Simulation summary

## m-ZrO2, Ni(Zr) center, q = +1, S = 1/2, approximately C1 symmetry
PBEsol on HSE06 geometries results
remark: a lower, rearranged state exists
integrated spin density summed over all Ni sites: 0.03 electrons
integrated spin density summed over all O sites: 1.01 electrons
integrated spin density summed over all Zr sites: -0.03 electrons